First-principles data

With r²SCAN+rVV10, we obtain for the reaction Si-O + HBr → Si-Br + H-O of one molecule with one Si-O bond in hydrogen-free a-SiOC containing 9 at.% carbon (Si42C10O64 cell) (product of attack on Si bonded to 3 O and 1 C at one representative 1.67 Å bond, displacing O bonded to 2 Si at 131° to that bond) (remark: the glass is a bond-switching model) a Si···O separation of the attacked centre and the leaving atom of 4.20 angstrom, a distance between the attacked Si and the Br of the molecule of 2.19 angstrom, a separation of the migrating hydrogen from the molecule-derived bromine of 2.09 angstrom and a separation between the departing oxygen and the hydrogen being transferred of 0.97 angstrom.